Calculations on Rb<sub>5</sub>YbO<sub>4</sub> (Pmmn, no. 59) with r2SCAN yield an electron density of states mass of 24 m_e, an effective density of conduction states at 300 K of 3e+21 per cm³, a distance to the next conduction band of its spin of 0.00 eV, a hole density of states mass of 20 m_e, an effective density of valence states at 300 K of 2.3e+21 per cm³ and a distance to the next valence band of its spin of 0.00 eV.
Calculations on Cs<sub>2</sub>ZnSiSe<sub>4</sub> (Fddd, no. 70) with r2SCAN+rVV10 yield an electron density of states mass of 0.88 m_e, an effective density of conduction states at 300 K of 2.1e+19 per cm³, a distance to the next conduction band of 0.08 eV, a hole mass of 1.4 m_e, a hole density of states mass of 2.7 m_e and an effective density of valence states at 300 K of 1.1e+20 per cm³.
With r2SCAN, we obtain for LaReCdH6 (F-43m) an electron density of states mass of 2.3 m_e, an effective density of conduction states at 300 K of 8.9e+19 per cm³, a distance to the next conduction band of 1.51 eV, a hole mass of 5.3 m_e, a hole density of states mass of 13 m_e and an effective density of valence states at 300 K of 1.1e+21 per cm³.
Calculations on CsCr<sub>5</sub>S<sub>8</sub> (C2/m, no. 12) with r2SCAN yield an electron density of states mass of 3.2 m_e, an effective density of conduction states at 300 K of 1.4e+20 per cm³, a distance to the next conduction band of its spin of 0.09 eV, a hole mass of 1.9 m_e, a hole density of states mass of 4.2 m_e and an effective density of valence states at 300 K of 2.2e+20 per cm³.
Calculations on CsBaVSe4 (P21/m) with r2SCAN+rVV10 yield an electron density of states mass of 4.3 m_e, an effective density of conduction states at 300 K of 2.2e+20 per cm³, a distance to the next conduction band of 0.00 eV, a hole mass of 1.1 m_e, a hole density of states mass of 2.1 m_e and an effective density of valence states at 300 K of 7.4e+19 per cm³.
Calculations on Li<sub>3</sub>Ag<sub>5</sub>F<sub>8</sub> (R-3m, no. 166) with r2SCAN yield an electron density of states mass of 0.60 m_e, an effective density of conduction states at 300 K of 1.2e+19 per cm³, a distance to the next conduction band of 3.62 eV, a hole mass of 1.6 m_e, a hole density of states mass of 8.6 m_e and an effective density of valence states at 300 K of 6.4e+20 per cm³.
With r2SCAN, we obtain for Ba<sub>3</sub>W<sub>2</sub>O<sub>9</sub> (R-3m, no. 166) an electron density of states mass of 1.1 m_e, an effective density of conduction states at 300 K of 2.9e+19 per cm³, a distance to the next conduction band of 0.26 eV, a hole mass of 4.2 m_e, a hole density of states mass of 13 m_e and an effective density of valence states at 300 K of 1.1e+21 per cm³.
Calculations on Sm3Fe5O12 (Ia-3d) with r2SCAN+U yield an electron density of states mass of 0.65 m_e, an effective density of conduction states at 300 K of 1.3e+19 per cm³, a distance to the next conduction band of its spin of 0.62 eV, a distance to the conduction bottom of the other spin of 0.69 eV, a hole mass of 1.8 m_e and a hole density of states mass of 2.0 m_e.
With r2SCAN, we obtain for LiSrBO<sub>3</sub> (P2<sub>1</sub>/c, no. 14) an electron density of states mass of 0.56 m_e, an effective density of conduction states at 300 K of 1.1e+19 per cm³, a distance to the next conduction band of 0.99 eV, a hole mass of 3.5 m_e, a hole density of states mass of 4.4 m_e and an effective density of valence states at 300 K of 2.3e+20 per cm³.
With r2SCAN+rVV10, we obtain for BaSmCuTeSe<sub>2</sub> (Cmcm, no. 63) an electron density of states mass of 0.73 m_e, an effective density of conduction states at 300 K of 1.6e+19 per cm³, a distance to the next conduction band of 0.37 eV, a hole mass of 0.53 m_e, a hole density of states mass of 0.70 m_e and an effective density of valence states at 300 K of 1.5e+19 per cm³.
Calculations on Ba<sub>2</sub>AuO<sub>2</sub>Br (R-3m, no. 166) with r2SCAN+rVV10 yield an electron density of states mass of 1.9 m_e, an effective density of conduction states at 300 K of 6.4e+19 per cm³, a distance to the next conduction band of 1.65 eV, a hole mass of 7.7 m_e, a hole density of states mass of 19 m_e and an effective density of valence states at 300 K of 2.2e+21 per cm³.
With r2SCAN, we obtain for CaMn<sub>2</sub>P<sub>2</sub> (I4/mmm, no. 139) an electron density of states mass of 1.7 m_e, an effective density of conduction states at 300 K of 5.4e+19 per cm³, a distance to the next conduction band of its spin of 0.43 eV, a hole mass of 1.1 m_e, a hole density of states mass of 2.4 m_e and an effective density of valence states at 300 K of 9.4e+19 per cm³.